tetragonal boron(III) fluoride (No. 92)
functional: CCSD(T) on pairs of molecules (with Hartree-Fock, MP2 and D4 for the rest)
CCSD(T) lattice energy: 25.9 kJ/mol